Computed values

| Compound | Space group | System | Method | Remark | Result |
|---|---|---|---|---|---|
| a-InGaO (In:Ga = 3:1) | - | O atom (bonded to 3 In and 1 Ga; 2.68 Å from the defect) at an O vacancy holding one H (charge +1; as H on metal; the missing O was bonded to 3 In and 1 Ga; nearest metals Ga at 2.0 Å, In at 2.1 Å, In at 2.2 Å, In at 2.4 Å and In at 3.6 Å) | LAK on r2SCAN geometries | such values missed their lab check; a learned potential made the glass | ¹⁷O quadrupole coupling C_Q (eQV_zz/h) -1.99 MHz |
| transition state of the gas-phase protolysis Rh(EtCp)(chd) + HI → Rh(chd)I + EtCpH | - | singlet path; EtCpH: 1-ethylcyclopentadiene, chd: 1,3-cyclohexadiene | ωB97X-D3(BJ) | - | modulus of the imaginary frequency ω‡ 931 cm-1; Hirshfeld partial charge summed over the first reactant's atoms 0.41 e |
| clean GaAs (111)B substrate with the (2×2) surface structure | - | reaction SiH4(g) → SiH3* + H* (dissociative adsorption) at two atoms of one trimer (bare As and bare As), 1.66 nm² supercell | r2SCAN+rVV10 | not checked against measurements | adsorption energy prior to reaction, negative for binding -0.24 eV |
| amorphous form of InGaZnO4 | - | O atom (bonded to 3 In and 1 Zn; 2.33 Å from the defect) at an O vacancy holding one H (charge -1; as H on metal; the missing O was bonded to 3 In; nearest metals In at 1.7 Å, In at 1.8 Å, In at 2.2 Å, Zn at 3.1 Å and In at 3.2 Å) | r²SCAN | such values missed their lab check; a learned potential made the glass; it may ionize in a larger cell; metals trap two of the electrons, and in HSE06 such forms are almost never as stable as charge +1 | ¹⁷O quadrupole coupling C_Q (eQV_zz/h) -2.41 MHz; EFG asymmetry parameter η 0.86 |
| RuAl | Pm-3m | Os migration by the vacancy mechanism, on Al's site, paired with a vacancy of Al | PBEsol on r2SCAN geometries | not checked against measurements; the vacancy wasn't relaxed in its final electronic state; in the lowest pair an atom of Ru has filled the Al vacancy and left its own site empty | solute–vacancy binding energy (positive = attractive) 0.75 eV |
| alpha-alumina | - | pair made of a substitutional Mg impurity at the Al site and a substitutional Y impurity at the Al site, charge +1, spin 1, about C1 symmetry, nucleus: O with 4 Al at 1.88 to 2.05 Å, 2.44 Å from the atom with the most spin | HSE06 | - | ¹⁷O A-tensor eigenvalue of smallest magnitude 3.09 MHz; oxygen-17 hyperfine interaction tensor eigenvalue with the middle absolute value 3.18 MHz; largest-magnitude principal value of the ¹⁷O hyperfine tensor -41.4 MHz; core correction A1c to the ¹⁷O Fermi-contact hyperfine coupling 12.4 MHz |
| gas-phase dissociation GaBr3(SMe2) → GaBr3 + Me2S | - | - | CCSD(T)//ωB97X-D3(BJ) | not checked against measurements | bond strength (BDE, 0 K) 1.11 eV |
| amorphous form of Ga2O3 | - | O atom (bonded to 3 Ga; to 4 Ga without the defect; 2.06 Å from the defect) at an O vacancy holding one H (charge -1; as H on metal; the missing O was bonded to 3 Ga; nearest metals Ga at 1.9 Å, Ga at 2.0 Å, Ga at 2.2 Å, Ga at 3.0 Å and Ga at 3.2 Å) | LAK on r2SCAN geometries | such values missed their lab check; a learned potential made the glass; metals trap two of the electrons | ¹⁷O quadrupole coupling C_Q (eQV_zz/h) 4.43 MHz |